Crystal; Space group; Case; Method; Ionization potential (IP) [eV]
Pb3SnTe4; P4/mmm; (111) surface, ending in PbTe over PbTe and PbTe, from the bulk band edges; r²SCAN+rVV10; 4.22
copper germanate (10-11); #148; Cu-terminated, with 2 O beneath, from the bulk band edges; r2SCAN; 6.64
C2H8Cl2CuN4 (11-1); #15; terminated by 3 N, with H2N beneath, from the bulk band edges; HSE06; 7.36
SrAg2TiS4; I222; (010) surface, ending in 2 S over SrAg2Ti, from the bulk band edges; HSE06; 5.43
Ca3Ga2P4; C2/c; (110) surface, ending in Ca over P, from the bulk band edges; r2SCAN; 3.32
Br4Li2Mg (010); #65; terminated by a half-occupied layer of MgBr2, with Br beneath, from the bulk band edges; r2SCAN; 7.28
CaCu4O8Sr3 (111); #47; terminated by a half-occupied layer of SrO, with CuO, SrO, CuO and CaO beneath, from the bulk band edges; r2SCAN; 4.39
CsI4 (100); #14; terminated by a half-occupied layer of I, with a half-occupied layer of I and I beneath, from the bulk band edges; r²SCAN+rVV10; 6.11